{"compound": "amorphous multicomponent oxide with In, Ga and Zn cations in a mole ratio of 1:3:2", "system": "O atom (neighbours Ga at 1.82 Å (which has 4 O), Zn at 1.90 Å (4 O), In at 2.18 Å (5 O); 3.05 Å from the defect) at an O vacancy (charge 0; the missing O was bonded to 2 Ga and 1 Zn; nearest metals Ga at 1.7 Å, Ga at 1.7 Å, Zn at 2.8 Å, Ga at 3.2 Å and Ga at 3.3 Å)", "method": "LAK on r2SCAN geometries", "remark": "such values missed their lab check; a learned potential made the glass", "NQCC C_Q for ¹⁷O [MHz]": 4.66, "EFG asymmetry parameter η": 0.66}
{"compound": "NH3 adsorbed on Ru(0001) precovered with 3.9 C2H5 per nm²", "system": "1.02 nm² cell", "method": "rev-vdW-DF2", "net charge of the adsorbed species by Bader analysis [e]": 0.10, "adsorbate-induced work function change [eV]": -0.43, "highest unscaled harmonic adsorbate frequency ω_max [cm⁻¹]": 3423}
{"compound": "the aqueous cleavage of the Si-Si bond of SiHF2-SiH3 (a cluster model of silicon) by HF with H3O⁺", "system": "3 further explicit waters, etchant at 1 mol/L, its parts already together, associative path", "method": "ωB97M-V/SMD//B3LYP-D4", "remark": "this method missed its lab check", "largest free energy barrier at 25 °C measured from the reactants or any preceding minimum [kJ mol⁻¹]": 110.2, "log10 of the pseudo-first-order Eyring rate constant per bond in s⁻¹ at 25 °C and 1 mol/L preassociated etchant": -6.5}
{"compound": "β-Si3N4(0001) with 6.0 NH2 and 6.0 NH per nm²", "system": "band of the Si-N stretch of NH2 bonded to Hf and Si (the lower in wavenumber of 2 such; 2 modes per cell) at the reacting site before the step N-HfCl2(NH2)* + NH3 → N-HfCl(NH2)2* + HCl (earlier: HfCl4 binds at N-H and loses Cl as HCl, then NH3 replaces the grafted group's Cl with NH2, releasing HCl), 1.5 nm² cell", "method": "PBEsol", "remark": "not checked against measurements; less sure, as it couples to atoms that were held", "IR intensity per cell with the field normal to the surface [km/mol]": 1.3}
{"compound": "hydroxylated α-Al2O3(0001) slab carrying 15.3 bridging OH groups per square nanometre", "system": "reaction O-H* + Ta(OEt)5 → O-Ta(OEt)4* + EtOH (first ligand exchange), simulation cell of area 1.37 nm²", "method": "HSE06-D3(BJ)//r2SCAN+rVV10", "remark": "r2SCAN+rVV10 missed its lab check on barriers; the path ends above the lowest product, and the step's own rise may be far lower", "overall ΔE‡ including the desorption step (greatest rise from any state to any that follows it) [eV]": 1.48}
{"compound": "HfO2", "space_group": "#29", "system": "defect pair of Mg replacing Hf and Si replacing Hf, charge -3, spin 1/2, about C1 symmetry, nucleus: O with 1 Si at 1.68 Å and 2 Hf at 2.17 to 2.21 Å, 1.68 Å from the atom with the most spin", "method": "HSE06", "remark": "the electron may be partly the host's own", "isotropic ¹⁷O HFCC [MHz]": -69.6, "electron–nuclear dipolar coupling constant T for ¹⁷O (A∥ = A_iso + 2T) [MHz]": -10.9, "∫(ρ↑ − ρ↓) dV over the atom's Voronoi cell [electrons]": 0.067, "s-orbital spin population in the atom's PAW sphere [electrons]": 0.008, "p-projected spin magnetization within the atom's PAW sphere [electrons]": 0.048}
{"compound": "As replacing Al near the interface between an Al2O3 overlayer and cation-terminated In0.5Ga0.5As(001)", "system": "1.5 Å into the amorphous Al2O3 from interface 1, the upper cation-terminated (001) face of In0.5Ga0.5As against Al2O3, at a site bonded to 4 O, Fermi level at the VBM of In0.5Ga0.5As, against grey As and fcc Al", "method": "HISS", "remark": "one site in one model; includes a wider rearrangement of the stack; not converged with the cell's size; a hybrid's energy for a metal is a doubtful reference; not checked against measurements", "ΔEf, charge state -2 [eV]": 7.87}
{"compound": "ScAl3", "space_group": "#221", "system": "L1₂ structure, uniaxial deformation normal to (111) with the transverse lattice parameters held fixed", "method": "r2SCAN", "spacing of the Al-Al neighbours stretched most by the load at 0% strain in tension [angstrom]": 2.887, "spacing of the Al-Al neighbours stretched most by the load at 1.2% strain in tension [angstrom]": 2.910, "spacing of the Al-Al neighbours stretched most by the load at 3% strain in tension [angstrom]": 2.945, "spacing of the Al-Al neighbours stretched most by the load at 6% strain in tension [angstrom]": 3.004, "spacing of the Al-Al neighbours stretched most by the load at 9% strain in tension [angstrom]": 3.063, "spacing of the Al-Al neighbours stretched most by the load at 12% strain in tension [angstrom]": 3.122}
{"compound": "TiSi2O6 in the amorphous state", "system": "one Cl2 molecule, at one cell's bottleneck, in a ring of 4 Ti, 5 Si and 9 O atoms, centred 1.96 Å from the nearest atom of the undisturbed glass, closest contact Cl to O 2.65 Å", "method": "rev-vdW-DF2 on r2SCAN+rVV10 geometries", "remark": "not checked against measurements; a learned potential made the glass; for the intact gas, which may also react with the glass", "permeation barrier (highest point on the lowest-barrier path through the glass, relative to the free gas) [eV]": 1.91, "overall diffusion barrier along the optimal minimum-energy path (MEP) through the glass, referenced to the lowest-energy site [eV]": 2.37}
{"compound": "hydroxylated α-cristobalite SiO2(101) (single silanols, 4.9 OH/nm²)", "system": "band of the Hf-O stretch of O bonded to Hf and Zr (mixed with the Zr-O stretch of O bonded to Hf and Zr; one mode per cell) at the reacting site after the step Zr-O-H* + HfCl4 → Zr-O-HfCl3* + HCl (earlier: ZrCl4 binds at O-H and loses Cl as HCl, then H2O replaces the grafted group's Cl with OH, releasing HCl (three times)), simulation cell of 1.6 nm²", "method": "r2SCAN+rVV10", "remark": "the product may have lower forms", "⟨d⟩ of the stretching bonds [angstrom]": 1.953, "bond-parallel Cartesian force constant k∥ between the two bonded atoms [eV/Å²]": 17.4}
{"compound": "bare Mo(110)", "system": "C atom (bonded to 3 H and C; one of 6 alike) of intact adsorbed 2,2,6,6-tetramethyl-3,5-heptanedione (enol), coverage 0.65 per nm²", "method": "PBEsol ΔSCF on r2SCAN+rVV10 geometries", "remark": "its lab check passed, but had no case like this", "C 1s binding energy (referenced to the Fermi level, calibrated to one measured line) [eV]": 284.84}
{"compound": "zinc-blende SiGe", "space_group": "F-43m", "system": "Sn on Ge's site next to a vacancy of Si, an ordered alloy, charge 0, spin 1, about C3v symmetry, nucleus: Si with 4 Ge at 2.39 to 2.41 Å, 2.4 Å from the atom with the most spin, mean of 6 alike", "method": "r2SCAN on HSE06 geometries", "remark": "the ground state is unsure; probably depends on the cell's size; the isotropic part lacks core polarization", "isotropic hyperfine constant a(²⁹Si) [MHz]": -5.41, "axial component b of the ²⁹Si hyperfine tensor (A∥ = a + 2b) [MHz]": -2.23}
{"compound": "a-InGaZnO4 terminated by OH at an areal density of 6.9 nm⁻²", "system": "band of the Si-O stretch of O bonded to Ga and Si (mixed with the Ga-O stretch of O bonded to Ga and Si; one mode per cell) at the reacting site before the step O-H* + O-SiH2(NHtBu)* → (O)2SiH2* + tBuNH2 (earlier: SiH2(NHtBu)2 binds at O-H and loses NHtBu as tBuNH2), simulation cell of 1.2 nm²", "method": "r2SCAN+rVV10", "remark": "one small patch, and a learned potential made the glass", "⟨d⟩ of the stretching bonds [angstrom]": 1.622, "bond-parallel Cartesian force constant k∥ between the two bonded atoms [eV/Å²]": 27.9, "band composition (share of the assigned motion) [%]": 72}
{"compound": "rutile SnO2", "system": "Mg replacing Sn, 1×10²⁰ defects per cm³ in the -1 charge state, 1 unpaired spin each, without phonon-carrier scattering, isotropic average", "method": "HSE06 (partly with r2SCAN force constants) + T-matrix and Boltzmann transport", "remark": "the same calculation in r2SCAN missed its lab check on dopants that give free carriers; the defect's scattering is probably a little low; leaves out scattering by the defect's spin or reorientation; the change in the bonds probably reaches beyond the atoms calculated", "lattice thermal conductivity (T = 300 K, boundary mean free path Λb = 20 nm) [W/(m·K)]": 9.97, "lattice thermal conductivity (T = 300 K, boundary mean free path Λb = 100 nm) [W/(m·K)]": 17.1, "lattice thermal conductivity (T = 300 K, boundary mean free path Λb = 1000 nm) [W/(m·K)]": 25.7}
{"compound": "diamond cubic Si", "space_group": "Fd-3m", "system": "Pt on Si's site next to S on Si's site, charge -1, spin 1/2, about Cs symmetry, nucleus: S with 2 Si at 2.20 Å and 1 Pt at 2.40 Å, part of the defect, 2.4 Å from the atom with the most spin", "method": "PBEsol on HSE06 geometries", "remark": "this charge is never the stable one; the isotropic part lacks core polarization", "isotropic ³³S hyperfine constant [MHz]": -3.62, "anisotropic ³³S hyperfine parameter b (A∥ = a + 2b) [MHz]": -0.53}
{"compound": "(0001)-oriented wurtzite-phase ZnO, surface-hydroxylated to 5.6 bridging OH groups/nm²", "system": "surface Zn atom (bonded to 3 O, and to O of the adsorbate; 1.3 Å below the adsorbate-free surface's top heavy atom) beside adsorbed atomic O, θ = 0.92 nm⁻²", "method": "PBEsol ΔSCF on r2SCAN+rVV10 geometries", "remark": "the slab has an unscreened polarization field; the slab's own field lowers the top's lines by roughly 0.2 eV against the substrate's; its calibration, in a metal, may not carry over; a bond of the surface opens", "Zn 2p3/2 core ionization energy (relative to the vacuum level of the surface with no adsorbate, calibrated using one experimental peak) [eV]": 1024.41}
{"compound": "the reaction Al(CH3)2Cl* → Al(CH3)Cl* + CH3* on Al-terminated θ-CuAl2(001) precovered with 6.8 I per nm²", "system": "1.46 nm² cell", "method": "r2SCAN+rVV10//rev-vdW-DF2", "remark": "the same calculation in rev-vdW-DF2 missed its lab check on clean surfaces' barriers; the saddle has no imaginary mode on a rigid slab; the surface itself rearranges; the layer rearranges into a higher form than its reference, and a lower one may exist", "energy barrier for the surface reaction from the adsorbed initial state [eV]": 1.34, "apparent activation energy relative to the gas-phase reactant [eV]": 0.69}
{"compound": "isolated Ti adatom at the B-type step (triangular microfacet) on Pt(111)", "method": "transition-state theory on r2SCAN+rVV10 with PBEsol's prefactor", "remark": "this method missed its lab check on barriers; the adatom is metastable, as it's lower once it enters or rearranges the surface; the slab's magnetism may be an artefact", "terrace diffusion hop rate per path at 25 °C [s⁻¹]": 7.3e+08, "terrace diffusion hop rate per path at 100 °C [s⁻¹]": 4.1e+09, "terrace diffusion hop rate per path at 250 °C [s⁻¹]": 2.9e+10, "terrace diffusion hop rate per path at 400 °C [s⁻¹]": 8.7e+10}
{"compound": "NH2/H-terminated GaN(10-10) (NH2 on every top Ga, H on every top N) with 4.1 NH2 nm⁻² exchanged for F", "system": "reaction NH2(surface) + HF(g) → F(surface) + NH3(g), cell area 0.99 nm²", "method": "r2SCAN+rVV10", "remark": "not checked against measurements", "integral reaction energy at this coverage, averaged from zero coverage [eV]": -0.87, "average reaction energy from 2.0 per nm² to this coverage [eV]": -0.76}
{"compound": "4H-SiC", "space_group": "P63mc", "system": "Be on Si's site next to Cl on C's site, in its lowest form at each charge", "method": "HSE06", "remark": "not checked against measurements", "CTL (0/-1) referenced to the valence band edge, cell volume changed hydrostatically by -1.5% [eV]": 2.849, "CTL (0/-1) referenced to the valence band edge, cell volume changed hydrostatically by +1.5% [eV]": 2.801, "ε(0/-1) − E_VBM at -2% biaxial (001) strain [eV]": 2.810, "ε(0/-1) − E_VBM at +2% biaxial (001) strain [eV]": 2.640, "CTL (0/-1) from the valence band edge at -1% strain, [100] uniaxial loading, most favourable orientation [eV]": 2.757, "CTL (0/-1) from the valence band edge at +1% strain, [100] uniaxial loading, most favourable orientation [eV]": 2.761}
{"compound": "Si vacancy close to the interface between pseudomorphic Si and the underlying Si0.75Ge0.25(001)", "system": "7.6 Å from interface 1 on the Si0.75Ge0.25 side, at a site with 1 Ge and 3 Si nearest neighbours", "method": "HSE06", "remark": "one site in one model; a broken-symmetry spin state", "net spin moment, q = 0 [μ_B]": 0.00, "d_min(Si-Ge) across the vacancy, q = 0 [angstrom]": 2.92, "largest Hirshfeld atomic magnetic moment, on Si, in charge state 0 [μ_B]": -0.43}
{"compound": "aqueous Si–N hydrolysis of the SiF3-NHSiH3 cluster model of SiN_x with water as the attacking species", "system": "without additional explicit water molecules, etchant 1 mol L⁻¹, associative route other than the lowest path found", "method": "ωB97M-V/C-PCM//B3LYP-D4", "remark": "this method missed its lab check; ωB97M-V's Si-N barriers are far below those from measured etch rates", "largest free energy barrier at 25 °C measured from the reactants or any preceding minimum [kJ mol⁻¹]": 104.1}
{"compound": "outward diffusion of C at the Si-terminated ZrSi2(021) surface", "system": "axes c < a < b, 1.6 C atoms/nm², from its most stable site 2.58 to 5.16 Å deep to that up to 2.58 Å deep", "method": "BEEF-vdW on rescaled rev-vdW-DF2 geometries", "remark": "not checked against measurements", "overall energy barrier without zero-point correction [eV]": 0.82}
{"compound": "ordered Hf0.5Zr0.5O2", "space_group": "#4", "system": "Li in an interstitial position, chemically ordered alloy", "method": "r2SCAN with HSE06 band edges + a polaron self-interaction correction", "remark": "the carriers may be the host's own; a lower state may be missing", "ZPL energy for hole capture by the 0 charge state [eV]": 4.85, "relaxation energy for hole capture in charge state 0 [eV]": 0.90, "average phonon energy for hole capture in charge state 0 [meV]": 68, "S (Huang–Rhys, lower bound) for h⁺ capture at q = 0": 13.2, "classical NMP hole-capture barrier (initial charge state 0) [eV]": 4.36, "full width at half maximum of the emission band at 300 K for hole capture at charge 0 [eV]": 0.62}
{"compound": "amorphous multicomponent oxide with In, Ga and Zn cations in a mole ratio of 3:2:1", "system": "In atom (bonded to 5 O and 1 H; to 6 O without the defect; 2.23 Å from the defect) at interstitial H (charge -1; as H on metal; nearest metals In at 1.8 Å, In at 2.2 Å, Ga at 3.0 Å, Zn at 3.6 Å and In at 3.7 Å)", "method": "LAK on r2SCAN geometries", "remark": "such values missed their lab check, which had only other elements; a learned potential made the glass; usually not the lowest form at this charge; includes a lasting rearrangement of the glass", "¹¹⁵In NMR quadrupolar coupling parameter C_Q [MHz]": -231}
{"compound": "Zr", "space_group": "#194", "system": "F–vacancy complex, equilibrated vacancies, P_F2 = 1 bar, provided no compound phase forms", "method": "r2SCAN", "remark": "not checked against measurements; beyond the dilute limit, so only a formal value", "log₁₀ solubility of F (F/host atomic ratio) at 100 °C": 30.2, "log₁₀ solubility of F (F/host atomic ratio) at 400 °C": 15.3, "log₁₀ solubility of F (F/host atomic ratio) at 800 °C": 8.4}
{"compound": "uncoated rutile-phase TiO2(110)", "system": "ordered monolayer of the carboxylic acid C5H10O2 (R-COOH → RCOO* + H*, R = butyl, H* on a surface anion), 1-molecule cell, 2.61 molecules/nm²", "method": "r2SCAN+rVV10 on rev-vdW-DF2 geometries", "remark": "this kind of calculation missed its lab check; sensitive to the slab's thickness; such changes were mostly too negative", "vacuum level shift ΔE_vac on coating, excluding band bending [eV]": -1.42}
{"compound": "short-circuited CoSi2/o-Hf0.5Zr0.5O2/CoSi2 heterostructure (polar Pca2_1 phase, Si-terminated electrodes, all layers (001)-oriented)", "system": "8 cation planes thick, ordered alloy, fluorite-type CoSi2 strained to fit the film, abrupt single-domain model, polarization counted from cubic fluorite, with 1/2 N added for each outermost cation at its top interface, polarized away from the top interface, planes counted from the interface that the polarization points away from", "method": "r2SCAN+rVV10", "remark": "not checked against measurements; the electrode is strained by up to 5.1%", "layer-resolved out-of-plane cation–anion polar shift (cation layer 2) [angstrom]": 0.30, "layer-resolved out-of-plane cation–anion polar shift (cation layer 3) [angstrom]": 0.31, "layer-resolved out-of-plane cation–anion polar shift (cation layer 4) [angstrom]": 0.31, "layer-resolved out-of-plane cation–anion polar shift (cation layer 5) [angstrom]": 0.31, "layer-resolved out-of-plane cation–anion polar shift (cation layer 6) [angstrom]": 0.31, "layer-resolved out-of-plane cation–anion polar shift (cation layer 7) [angstrom]": 0.30}
{"compound": "initially bare InP(110), after adsorbing 12.2 I per nm²", "system": "removal of one surface atom as InI(g), 1.47 nm² cell", "method": "HSE06//r2SCAN+rVV10", "remark": "not checked against measurements; a lower structure may exist; a rebuilt layer, which a real surface needn't reach; an upper bound", "energy of removal at the most favourable site found, using surface ligands where any are needed [eV]": 0.20}
{"compound": "interstitial B at the Σ9 (221)[1-10] symmetric tilt grain boundary in CsCl-type NiAl", "system": "GB coverage: 1 B/(0.25 nm²), loading: tension along the GB normal, T: 0 K, lateral lattice: fixed, bicrystal: 56 sites, min. width: 4.0 Å, GB spacing: 14 Å", "method": "RPBE", "remark": "not checked against measurements; a lower structure of the boundary may exist; the boundary with B gave way in part first, so it may depend much on the loading steps", "change in ideal tensile strength (ITS) with respect to the undoped grain boundary [%]": -12.4}
{"compound": "alpha-As2Te3", "space_group": "C2/m", "system": "Ti on As's site, on the 4i site with 6 Te neighbours at a mean 2.87 Å", "method": "r2SCAN+rVV10", "unpaired electron number in the q = +1 state": 0.0, "unpaired electron number in the q = 0 state": 1, "Ti site-projected magnetic moment inside the PAW augmentation sphere, defect charge 0 [μ_B]": 0.78}
{"compound": "amorphous multicomponent oxide with In, Ga and Zn cations in a mole ratio of 1:2:1", "system": "In atom (with a share of the trapped electrons; neighbours O at 2.20, 2.31, 2.38 and 2.39 Å; nearest metal Zn at 2.74 Å; 3.99 Å from the defect) at interstitial H (charge -1; as a hydroxyl; nearest metals Zn at 2.5 Å, Ga at 2.5 Å, Ga at 2.6 Å, Zn at 2.9 Å and Ga at 3.1 Å)", "method": "HSE06 on r2SCAN geometries", "remark": "such values missed their lab check, which had only other elements; a learned potential made the glass; it may ionize in a larger cell; metals trap two of the electrons, and in HSE06 such forms are almost never as stable as charge +1; includes a lasting rearrangement of the glass; the sign means little, as η is near 1", "¹¹⁵In NMR quadrupolar coupling parameter C_Q [MHz]": -217, "EFG asymmetry parameter η": 0.97}